DFT results

At the DFT-PBEsol level, Ca2LuCo7P3 (space group I-4m2) (remark: without LO-TO splitting) shows a highest zone-center phonon frequency of 434 cm⁻¹.
At the r2SCAN+D3(BJ) level, Sr2N (space group R-3m) (with the lattice vectors of Ca2N) (remark: without LO-TO splitting) shows a highest zone-center phonon frequency of 450 cm⁻¹.
According to DFT (LDA), Ir4N (space group Pm-3m) (remark: without LO-TO splitting) has a highest zone-center phonon frequency of 268 cm⁻¹.
At the MACE-MPA-0 (machine-learned potential) level, alpha-NbO2 (space group I4_1/a) (remark: without LO-TO splitting) shows a highest zone-center phonon frequency of 626 cm⁻¹.